Calculated properties

Compound & Space group & System & Functional & Remark & Substitution energy [eV] \\
\hline
Ba$_{2}$ScSbO$_{6}$ & Fm$\bar{3}$m & P dopant on an O site, substituted fraction x = 1/24 & PBEsol & - & 7.6 \\
In$_{3}$SnBi & P$\bar{1}$ & Sb dopant on a Sn site, substituted fraction x = 1/6 & PBEsol & - & 0.1 \\
LaRu$_{2}$Ga$_{2}$ & I4/mmm & Pd dopant on a Ru site, substituted fraction x = 1/10 & r2SCAN & - & -1.5 \\
Nb3Au2 & I4/mmm & Cr substituting for Nb (next to 5 Au and 9 Nb), 1 in 15 & PBEsol & - & 1.1 \\
Ta$_{2}$Co$_{3}$Al$_{3}$ & P$\bar{4}$m2 & Ga dopant on a Co site (next to 4 Al, 4 Co and 4 Ta), substituted fraction x = 1/12 & PBEsol & doubtful & -0.6 \\
Ca$_{2}$LaNbO$_{6}$ & R3 & S dopant on an O site (next to 2 Ca, 1 La and 1 Nb), substituted fraction x = 1/18 & PBEsol & - & 3.0 \\
YRhH6 & R-3m & La substituting for Y, 1 in 8 & HSE06 & - & -0.5 \\
LuO$_{2}$ & C2/m & Ti dopant on a Lu site, substituted fraction x = 1/8 & r2SCAN & - & 2.4 \\
Ti2Ni2Al & P4/mbm & Co substituting for Ni, 1 in 12 & HSE06 & doubtful: it includes the strain energy of another functional's geometry & 0.7 \\
Y2ZnAl & Amm2 & Li substituting for Zn, 1 in 6 & PBEsol & - & 1.0 \\
Cr & Im-3m & Cu substituting for Cr, 1 in 32 & r2SCAN & - & 1.3 \\
Sn$_{4}$Ge$_{2}$S$_{3}$Te$_{3}$ & Pm & As dopant on a Te site (next to 6 Sn), substituted fraction x = 1/6 & N12 & doubtful: it includes the strain energy of another functional's geometry & 0.5 \\